First-principles data

formula, theory, metal–substrate distance [Å]
rhodium (111) on an yttrium disilicate (111) substrate, r2SCAN+rVV10, 2.09
gold (001) on a Zr-terminated calcium zirconate (010) substrate, r2SCAN+rVV10, 2.19
vanadium (110) on a tantalum pentoxide (110) substrate, r2SCAN+rVV10, 1.09
lanthanum (111) on a Mg-terminated potassium magnesium fluoride (001) substrate, r2SCAN+rVV10, 2.78
iridium (111) on a lanthanum phosphate (010) substrate, r2SCAN+rVV10, 2.17
iridium (111) on a tin dioxide (101) substrate, r2SCAN+rVV10, 1.96
osmium (0001) on an yttrium orthosilicate (−111) substrate, r2SCAN+rVV10, 2.13
silver (001) on a beryllium oxide (11−20) substrate, r2SCAN+rVV10, 2.66
titanium (0001) on a lanthanum oxychloride (001) substrate, r2SCAN+rVV10, 2.01
silver (111) on a tantalum(V) nitride (011) substrate, r2SCAN+rVV10, 1.54
Ni(111) on HfO2(001) (tetragonal zirconia structure), r2SCAN+rVV10, 1.67
Pt₃Sn (111) on a B-terminated titanium diboride (0001) substrate, r2SCAN+rVV10, 2.09